Within transition-state theory on r2SCAN+rVV10, the reaction OH* → O* + H* (decomposition of an adsorbed fragment; the group's H moves to a surface N atom that is three or more bonds from its site, and its O atom bonds to a surface Al atom that is two bonds from its site) at two bonded surface atoms (Al-OH and N-H) on otherwise clean AlN(11-20) (1.07 nm² cell) (remark: this method missed its lab check on barriers) is found to have a log₁₀(k/s⁻¹) for barrier crossing at 1100 °C of 7.5, a log₁₀(k/s⁻¹) for barrier crossing at 1350 °C of 8.3 and a log₁₀(k/s⁻¹) for barrier crossing at 1600 °C of 8.8. Within r2SCAN with semicore states, an In atom (bonded to 5 O at 2.04 to 2.26 Å) in a-In–Ga–Zn–O with cation ratio In:Ga:Zn = 3:1:2 (defect-free, quenched sample 6) (remark: such values missed their lab check, which had only other elements; a learned potential made the glass) is found to have a C_Q(¹¹⁵In) of 175 MHz. Within optB88-vdW//rev-vdW-DF2, H2 adsorbed on the MeCp-precovered Ir(111) surface (2.5 MeCp/nm²) (1.61 nm² cell) (remark: the same calculation in rev-vdW-DF2 missed its lab check on clean surfaces) is found to have a binding energy to the surface (negative if bound) of -0.09 eV. Within RPBE-D3//r2SCAN+rVV10, C2F6 adsorbed on α-cristobalite SiO2(101) with 4.9 × 10¹⁴ single silanols per cm² (coverage 0.61 per nm², intact) (remark: the same calculation in r2SCAN+rVV10 missed its lab check) is found to have a ΔE_ads (negative means binding) of -0.15 eV. Within RPBE on rescaled r2SCAN geometries, a free-standing (100) nanofilm (thickness 0.74 nm) of rhodium aluminide [Pm-3m, #221] (5 atomic layers, both faces Al-terminated, 300 K, current along [011]) (remark: not checked against measurements; functionals differ widely on its moments) is found to have a Sharvin conductance per unit width with EF shifted by -0.2 eV of 4.76 G₀/nm, a Sharvin conductance per unit width with EF shifted by -0.1 eV of 6.01 G₀/nm, a Sharvin conductance per unit width with EF shifted by +0.1 eV of 7.21 G₀/nm and a Sharvin conductance per unit width with EF shifted by +0.2 eV of 9.56 G₀/nm. Within r2SCAN+rVV10, a gain peak (mostly the antisymmetric C-H stretch of CH3 bonded to C; the higher in wavenumber of 2 such) in the infrared difference spectrum (after less before, reacting groups only, field normal to the surface, 20 cm-1 line width) of the step O-H* + Hf(MeCp)2Me(OMe) → O-Hf(MeCp)2(OMe)* + CH4 on α-Al2O3(0001) (hydroxylated, bridging OH: 15.3 nm⁻²) (1.4 nm² cell) (remark: not checked against measurements; the product may have lower forms) is found to have an increase in IIR per cell, reported as one line of the same peak amplitude of 18 km/mol. Within CCSD(T)//PBE0-D3(BJ), the gas-phase reaction AsH2(tBu) + H2O → AsH2(OH) + isobutane (remark: not checked against measurements; the barrier from the reactants' complex may be much higher) is found to have a ΔH^‡ at 298 K for one step, referenced to isolated reactants of 274.2 kJ mol⁻¹. the reaction SiCH2CHCH2* → CH2CHCH2* + Si* on Co/Si-terminated CoSi(100) was studied in harmonic transition-state theory on RPBE//rev-vdW-DF2, where its log10 k_fwd (s⁻¹) at 200 °C equals 3.5, its log10 k_fwd (s⁻¹) at 300 °C equals 5.0, its log10 k_fwd (s⁻¹) at 400 °C equals 6.1 and its 300 °C reverse rate constant per site at unit coverages, log10(k/s⁻¹) equals 5.2. An O atom (in C2F3O2; bonded to C, and to Si of the surface; one of 2 alike) of reacted CF3COOH (split into C2F3O2 (on Si) and H (on Si)) on bare Si(100), with buckled dimers (p(2×2)) (coverage 0.85 per nm²) was studied in PBEsol ΔSCF on r2SCAN+rVV10 geometries (remark: not checked against measurements; other products may be lower), where its O 1s binding energy shift relative to O bonded to C in gas-phase CF3COOH equals -3.13 eV. Within HSE06 ΔSCF on r2SCAN geometries, a Ga atom (neighbours O at 1.84, 1.85 and 1.87 Å; H at 1.57 Å; nearest metal Zn at 2.96 Å; 1.57 Å from the defect) at an O vacancy holding one H (charge +1; as H on metal; the missing O was bonded to 1 In, 1 Ga and 2 Zn; nearest metals Ga at 1.9 Å, In at 2.3 Å, Zn at 2.6 Å, Zn at 3.1 Å and In at 3.6 Å) in InGaZnO4 in the amorphous phase (remark: not checked against measurements; a learned potential made the glass; includes a lasting rearrangement of the glass; without the cell's charged background, about 0.2 eV higher per unit of positive charge) is found to have a Ga 2p core-level shift (CLS) from the mean Ga binding energy in the pristine film of -0.19 eV. Within HSE06 on r2SCAN+rVV10 geometries, c-CeO2(100) (fluorite, Fm-3m, free-standing slab, 6 cation layers) (with 2 H2O taken up on each face per 29 Å² cell) (remark: the same calculation in r2SCAN+rVV10 missed its lab check) is found to have a surface energy σ (mean of both faces, relative to the crystal and free H2O at 0 K) of 0.0 J m⁻² and an integral adsorption energy per H2O, starting from the uncovered film (negative for exothermic uptake) of -1.377 eV. the polar dissociation of an isolated Ni(CO)3(PF3) molecule to Ni(CO)3⁺ and PF3⁻ by electron impact was studied in ωB97M-V//ωB97X-D3(BJ) (remark: not checked against measurements; the double hybrid and the other functionals disagree), where its 0 K thermochemical limit for the reaction equals 9.00 eV.